First-principles data

A Si substitutional on Te in Bi$_3$SbTe$_6$ (space group R$\bar{3}$m, rhombohedral) (ordered alloy, Wyckoff 6c, site NN: 3 Bi, d$_{avg}$ = 3.07 Å) was studied in HSE06 (remark: this method missed its lab check), where its lowest charge state that is stable equals -2 e.
A Rh substitutional on Al in ordered AlSb$_{0.75}$As$_{0.25}$ (space group P$\bar{4}$3m, cubic) (ordered phase of the alloy) was studied in HSE06 (remark: a charge may not be stable), where its lowest charge state that is stable equals -2 e.
Within DD-RSH-CAM, a Cd substitutional on Zn in ordered Mg$_{0.5}$Zn$_{0.5}$O (space group Pmc2$_1$, orthorhombic) (ordered phase of the alloy) (remark: a further charge may be stable) is found to have a lowest charge state that is stable of 0.00 e.
Within DD-RSH-CAM, a Sc substitutional on Al in Al$_7$BN$_8$ (space group Cm, monoclinic) (atomically ordered alloy, substitution at the 4b Wyckoff site, 4 neighbouring N atoms, average site–N distance 1.90 Å) (remark: a charge may not be stable; the carriers may be the host's own; a further charge may be stable) is found to have a lowest charge state that is stable of -4 e.
A Ba substitutional on La in A-La$_2$O$_3$ was studied in DD-RSH-CAM (remark: a further charge may be stable; this method missed its lab check), where its lowest charge state that is stable equals -1 e.
An Au substitutional on Ga in luzonite Ga$_{0.75}$Al$_{0.25}$As (ordered phase of the alloy) was studied in HSE06, where its lowest charge state that is stable equals -2 e.
A Cu substitutional on Hf in 1T-HfS$_2$ was studied in r2SCAN+rVV10 with HSE06 band edges (remark: a lower state may be missing; this method missed its lab check), where its lowest charge state that is stable equals -3 e.
Within DD-RSH-CAM, a Bi substitutional on Se in wurtzite CdSe (remark: a further charge may be stable; this method missed its lab check) is found to have a lowest charge state that is stable of -1 e.
Within HSE06, an Ar interstitial in hafnon (HfO$_4$Si) (remark: the carriers may be the host's own; a lower state may be missing; this method missed its lab check) is found to have a lowest charge state that is stable of -2 e.
A Pd substitutional on Ga in ordered Ga$_{0.5}$Al$_{0.5}$Sb (space group P$\bar{4}$m2, tetragonal) (ordered phase of the alloy) was studied in r2SCAN+rVV10 with HSE06 band edges (remark: a charge may not be stable; a further charge may be stable), where its lowest charge state that is stable equals -2 e.
Within r2SCAN with HSE06 band edges, a Ce substitutional on Pb in tetragonal O$_3$PbTi (space group P4mm, tetragonal) (remark: a lower state may be missing; a further charge may be stable; not checked against measurements) is found to have a lowest charge state that is stable of 0.00 e.
Within r2SCAN+rVV10 with HSE06 band edges, a Bi substitutional on Mo in 3R-MoS$_2$ (space group R3m, rhombohedral) (remark: a charge may not be stable; this method missed its lab check) is found to have a lowest charge state that is stable of -2 e.
Within HSE06, Pd on Y's site in YAG (Y3Al5O12) (space group Ia-3d) (remark: the carriers may be the host's own; a charge may not be stable; a further charge may be stable) is found to have a lowest charge state that is stable of -3 e.
Within HSE06, a Si substitutional on Se in ordered GeSe$_{0.75}$S$_{0.25}$ (space group P$\bar{1}$, triclinic) (chemically ordered alloy, 2i site, 3 Ge neighbors, mean bond length 2.57 Å) (remark: a further charge may be stable) is found to have a lowest charge state that is stable of -2 e.
An Au interstitial in stibnite S$_3$Sb$_2$ (space group Pnma, orthorhombic) was studied in DD-RSH-CAM (remark: a lower state may be missing; a further charge may be stable; this method missed its lab check), where its lowest charge state that is stable equals -1 e.
Within r2SCAN with HSE06 band edges, a Si interstitial in ordered Mg$_{0.25}$Zn$_{0.75}$Se (space group P$\bar{4}$3m, cubic) (ordered phase of the alloy) (remark: a lower state may be missing; a charge may not be stable) is found to have a lowest charge state that is stable of -1 e.
A Pd substitutional on Al in ordered AlSb$_{0.5}$As$_{0.5}$ (space group P$\bar{4}$m2, tetragonal) (ordered phase of the alloy) was studied in HSE06 (remark: a charge may not be stable), where its lowest charge state that is stable equals -2 e.
Within HSE06, a Cu substitutional on Si in CN$_4$Si$_2$ (space group Aea2, orthorhombic) (remark: the carriers may be the host's own; a charge may not be stable; this method missed its lab check) is found to have a lowest charge state that is stable of -3 e.
An Ag substitutional on Y in rhombohedral FOY was studied in DD-RSH-CAM (remark: a lower state may be missing; the carriers may be the host's own; a charge may not be stable; a further charge may be stable), where its lowest charge state that is stable equals -4 e.
A Mo interstitial in ordered In$_{0.25}$Al$_{0.75}$P (space group P$\bar{4}$3m, cubic) (ordered phase of the alloy) was studied in HSE06 (remark: a lower state may be missing; a further charge may be stable; this method missed its lab check), where its lowest charge state that is stable equals 0.00 e.
Within DD-RSH-CAM, a C substitutional on Sb in orthorhombic Sb$_2$Se$_3$ (4c Wyckoff site, 5 Se neighbors, mean distance 2.84 Å) (remark: a charge may not be stable; this method missed its lab check) is found to have a lowest charge state that is stable of -1 e.
Within HSE06, a Ba substitutional on B in zincblende BP (space group F$\bar{4}$3m, cubic) (remark: a further charge may be stable; not checked against measurements) is found to have a lowest charge state that is stable of -1 e.
A Mn interstitial in ordered Hf$_{0.5}$Zr$_{0.5}$O$_2$ (space group P$\bar{1}$, triclinic) (ordered phase of the alloy) was studied in HSE06 (remark: a lower state may be missing; this method missed its lab check), where its lowest charge state that is stable equals -1 e.
An As substitutional on O in monoclinic HfO$_2$ (Wyckoff position 4e, coordinated by 3 Hf and 1 O at an average distance of 2.19 Å) was studied in r2SCAN with HSE06 band edges (remark: a charge may not be stable; a further charge may be stable; this method missed its lab check), where its lowest charge state that is stable equals -3 e.